{"formula": "Co₂Fe₂Mn", "sg": "P3m1", "xc": "GGA-PBEsol", "ΔE_f [eV per atom]": 0.01}
{"formula": "PdTaTe₂", "sg": "P2₁/c", "xc": "HSE06+D3(BJ)", "remark": "doubtful: it includes the strain energy of another functional's geometry", "ΔE_f [eV per atom]": -0.45}
{"formula": "Sn₂Si₃Ge₂C", "sg": "Pm", "xc": "N12", "ΔE_f [eV per atom]": 0.34}
{"formula": "Y₅LaC₃Se₃", "sg": "Cm", "xc": "r2SCAN+SOC", "remark": "doubtful: it includes the strain energy of another functional's geometry", "ΔE_f [eV per atom]": -1.41}
{"formula": "Zr₃Mg", "sg": "Pmmn", "xc": "r2SCAN+SOC", "ΔE_f [eV per atom]": 0.04}
{"formula": "Ag₂Au₄La", "sg": "I4/mmm", "xc": "r²SCAN", "ΔE_f [eV per atom]": -0.48}
{"formula": "HfSnS4", "sg": "C2/c", "case": "sheet, 1 layer", "xc": "PET-OMAD-S+D3(BJ) (machine-learned potential)", "ΔE_f [eV per atom]": -0.98}
{"formula": "In₃ScSi₄O₁₄", "sg": "R3̄m", "xc": "SevenNet-0 (machine-learned potential)", "ΔE_f [eV per atom]": -2.39}
{"formula": "Sc₂Se₃", "sg": "P3̄m1", "xc": "PET-OMAD-S+D3(BJ) (machine-learned potential)", "ΔE_f [eV per atom]": -1.67}
{"formula": "Hg₄ZnMgSe₆", "sg": "Cm", "xc": "GGA-PBEsol", "ΔE_f [eV per atom]": -0.43}
{"formula": "Al₂Cu₃Au₂", "sg": "C2/m", "xc": "r2SCAN+SOC", "remark": "doubtful: it includes the strain energy of another functional's geometry", "ΔE_f [eV per atom]": -0.23}
{"formula": "SnPb₄Se₅", "sg": "Immm", "xc": "GAM", "remark": "doubtful: it includes the strain energy of another functional's geometry", "ΔE_f [eV per atom]": -0.38}
{"formula": "ordered Ga₀.₅Al₀.₅Cl₂", "sg": "P2₁/c", "xc": "HSE", "remark": "doubtful: it includes the strain energy of another functional's geometry", "ΔE_f [eV per atom]": -1.39}
{"formula": "Al₂GaIn₃P₆", "sg": "Cm", "xc": "LDA", "remark": "doubtful: it includes the strain energy of another functional's geometry", "ΔE_f [eV per atom]": -0.37}
{"formula": "Ni8Au3", "sg": "C2/m", "xc": "PET-OMat-S (machine-learned potential)", "ΔE_f [eV per atom]": 0.09}
{"formula": "Ba4SbAsH2", "sg": "Imma", "xc": "mBEEF", "remark": "doubtful: it includes the strain energy of another functional's geometry", "ΔE_f [eV per atom]": -1.00}